r2SCAN+rVV10 gives Na3Sn4Cl12 in Im-3 an Im ε_inter at ħω = 0.5 eV of 0.26, an Im ε_inter at ħω = 0.75 eV of 0.16, an Im ε_inter at ħω = 1 eV of 0.09, an Im ε_inter at ħω = 1.25 eV of 0.06, an Im ε_inter at ħω = 1.5 eV of 0.03 and an Im ε_inter at ħω = 2 eV of 0.00.
DFT (r2SCAN) predicts that CaGeSi in R-3m has an average Bader charge of Ca of 1.37 e, an average Bader charge of Ge of -0.66 e and an average Bader charge of Si of -0.70 e.
DFT (r2SCAN) gives Mg₂ZrRh in I4/mmm a mean atomic volume of 19 Å^3/atom.
DFT (r2SCAN) gives Hf2Ti3N4 in P-3m1 an average Bader charge of Hf of 2.06 e, an average Bader charge of Ti of 1.20 e and an average Bader charge of N of -1.93 e.
r2SCAN shifted to the HSE06 gap + SOC gives HgCd₂Te₃ in Cc a static refractive index n(0) of 3.07, an optical dielectric constant of 9.44, an index of refraction at 589 nm of 3.18, a birefringence Δn at long wavelengths of 0.015, a 589 nm birefringence of 0.186 and a lowest photon energy with direct absorption coefficient α_dir ≥ 1 μm⁻¹ of 0.76 eV.
DFT (r2SCAN) predicts that Pd₂Au₈In in C2/m has a color coordinate L* of 82, an a* coordinate in CIELAB color space of 1, a b* coordinate in CIELAB colour space of 7 and a C*ab of 7.
r2SCAN shifted to the HSE06 gap predicts that Pr₂SiO₄(CN₂) in P-1 has an index of refraction at 589 nm for light polarized 38° from the c-axis of 1.84, an index of refraction at 48° to the a-axis for a wavelength of 589 nm of 1.86 and a n (λ = 589 nm, E at 41° to b) of 2.15.
DFT (r2SCAN) predicts that VCr₂Pd₉ in P4/mmm has a modulus of elasticity in shear of 65.2 GPa, a tensile modulus of 173 GPa, a Poisson coefficient of 0.33, a crystal density of 10.5 g/cm³, a modulus of hydrostatic compression of 170 GPa and a Ranganathan–Ostoja-Starzewski anisotropy index of 1.4.